HF on beta-Si<sub>3</sub>N<sub>4</sub> (0001) having 6.0 OH/nm² plus 6.0 NH/nm², adsorbed without dissociation, 0.67/nm² / CCSD(T)-corrected RPA+rSE//r2SCAN+rVV10 (remark: not checked against measurements; the surface is metastable, as it has a lower form) / adsorption energy E<sub>ads</sub> (negative = exothermic) -0.46 eV
adsorbed BCl<sub>3</sub> on a fluorinated α-Al<sub>2</sub>O<sub>3</sub> (0001) surface carrying 15.3 bridging F atoms per nm², adsorbed without dissociation, 0.73/nm² / ωB97M-V//r2SCAN+rVV10 (remark: not checked against measurements) / adsorption energy E<sub>ads</sub> (negative = exothermic) -0.34 eV
H<sub>2</sub>O adsorbed on the clean Rh(111) surface, adsorbed without dissociation, 1.01/nm² / r2SCAN+rVV10 (remark: this method missed its lab check) / adsorption energy E<sub>ads</sub> (negative = exothermic) -0.64 eV
Mn(EtCp)2 adsorbed on α-cristobalite SiO2(101) with 4.9 single silanols per nm², adsorbed without dissociation, 0.61/nm² / ωB97M-V//r2SCAN+rVV10 (remark: the same calculation in r2SCAN+rVV10 missed its lab check) / adsorption energy E<sub>ads</sub> (negative = exothermic) -1.08 eV
SiHMe3 adsorbed on a free monolayer of h-BN, adsorbed without dissociation, 0.74/nm² / HSE06-D3//r2SCAN+rVV10 (remark: not checked against measurements) / adsorption energy E<sub>ads</sub> (negative = exothermic) -0.37 eV
MeCHO adsorbed on hydroxylated monoclinic ZrO2(-111), with 4.5 bridging OH per nm², adsorbed without dissociation, 0.75/nm² / ωB97M-V//r2SCAN+rVV10 (remark: not checked against measurements; a bond of the surface opens) / adsorption energy E<sub>ads</sub> (negative = exothermic) -1.32 eV
clean alpha-phase MoO<sub>3</sub>(010) substrate after SiH<sub>4</sub> adsorption, adsorbed without dissociation, 0.77/nm² / r2SCAN+rVV10 (remark: not checked against measurements; at best metastable, as a reacted form is lower in r2SCAN+rVV10) / adsorption energy E<sub>ads</sub> (negative = exothermic) -0.20 eV
(CH3)2NNH2 adsorbed on Ru(0001) / r2SCAN+rVV10//rev-vdW-DF2 (remark: the same calculation in rev-vdW-DF2 missed its lab check) / E<sub>ads</sub> (negative if bound) -2.06 eV / formation energy w.r.t. CH<sub>4</sub>(g) + NH<sub>3</sub>(g) + H<sub>2</sub>(g) 1.69 eV
H2 adsorbed on fluorinated monoclinic HfO2(-111), with 18.3 F per nm², coverage 0.76 per nm², intact / ωB97M-V//r2SCAN+rVV10 (remark: not checked against measurements; the surface is metastable, as it has a lower form) / adsorption energy E<sub>ads</sub> (negative = exothermic) -0.12 eV
NH<sub>3</sub> on clean anatase TiO<sub>2</sub>(101), adsorbed without dissociation, 0.86/nm² / rev-vdW-DF2//r2SCAN+rVV10 / adsorption energy E<sub>ads</sub> (negative = exothermic) -1.16 eV
Ti(OEt)4 adsorbed on bare C54-TiSi2(001), adsorbed without dissociation, 0.64/nm² / optB88-vdW (remark: not checked against measurements; the thin slab distorts; counts from the monomer, though the vapour can be largely dimers; the surface is metastable, as it has a lower form) / adsorption energy E<sub>ads</sub> (negative = exothermic) -3.92 eV
AlMeCl2 adsorbed on bare NiSi(010), in the setting Pnma, whose b is the shortest axis, adsorbed without dissociation, 0.89/nm² / rev-vdW-DF2 (remark: not checked against measurements; may include a relaxation of the slab itself; the thin slab distorts; counts from the monomer, though the vapour can be largely dimers; the surface is metastable, as it has a lower form; at best metastable, as a reacted form is lower in r2SCAN+rVV10) / adsorption energy E<sub>ads</sub> (negative = exothermic) -1.83 eV
SiH<sub>2</sub>Cl<sub>2</sub> on Ge(100)-(2×1) with each dimer atom capped by a single H, adsorbed without dissociation, 0.78/nm² / HSE06-D3//r2SCAN+rVV10 (remark: not checked against measurements) / adsorption energy E<sub>ads</sub> (negative = exothermic) -0.44 eV
HfI<sub>4</sub> adsorbate on a bare m-WO<sub>3</sub>(001) slab, adsorbed without dissociation, 0.92/nm² / HSE06-D3//r2SCAN+rVV10 (remark: not checked against measurements) / adsorption energy E<sub>ads</sub> (negative = exothermic) -2.04 eV
SiCl<sub>4</sub> on rutile-phase SnO<sub>2</sub>(110) bearing 4.7 singly coordinated OH and 4.7 bridging OH per nm², adsorbed without dissociation, 0.78/nm² / ωB97M-V//r2SCAN+rVV10 (remark: not checked against measurements; depends on the slab's thickness) / adsorption energy E<sub>ads</sub> (negative = exothermic) -0.49 eV
SiMe2(NMe2)2 adsorbed on TiN(111), with a full layer of O in the places of the next N, and H on one O in three, adsorbed without dissociation, 1.08/nm² / vdW-DF2 (remark: not checked against measurements; an idealized termination; at best metastable, as a reacted form is lower in r2SCAN+rVV10) / adsorption energy E<sub>ads</sub> (negative = exothermic) -1.01 eV